First-principles data

GGA-PBE gives IrCoAgAl [F-43m] a lowest q = 0 optical phonon frequency ν_opt (minus sign if imaginary) of 129.6 cm⁻¹. PET-MAD-S 1.6 (machine-learned potential) gives SnSi3Ge4 [P-4m2] a lowest q = 0 optical phonon frequency ν_opt (minus sign if imaginary) of 61.33 cm⁻¹. GGA-PBEsol predicts that Ga2AlAs3 [P3m1] has a lowest q = 0 optical phonon frequency ν_opt (minus sign if imaginary) of 53.90 cm⁻¹. PBE+D3(BJ) gives MoSeTe [P-6m2] ((0001)-plane biaxial strain: -1.5%) a lowest q = 0 optical phonon frequency ν_opt (minus sign if imaginary) of 32.24 cm⁻¹. MACE-MPA-0 (machine-learned potential) gives MgTl2N2 [R-3m] a lowest q = 0 optical phonon frequency ν_opt (minus sign if imaginary) of 43.89 cm⁻¹. MACE-MPA-0 (machine-learned potential) predicts that Na2TeO [P31m] has a lowest q = 0 optical phonon frequency ν_opt (minus sign if imaginary) of 34.12 cm⁻¹. GGA-PBEsol predicts that zinc-blende SiGe ((110)-plane biaxial strain: +3.6%) has a lowest q = 0 optical phonon frequency ν_opt (minus sign if imaginary) of 372.7 cm⁻¹. PET-OMat-S (machine-learned potential) predicts that PtPdNi2 [R3m] has a lowest q = 0 optical phonon frequency ν_opt (minus sign if imaginary) of 67.70 cm⁻¹.